Simulation summary

Crystal & Space group & Method & Remark & NbB2–NbC2 mixing energy (P63/mmc endmembers as reference) [meV/atom] \\
\hline
NbBC & P-6m2, #187 & MS2 & doubtful: it includes the strain energy of another functional's geometry & -269.2 \\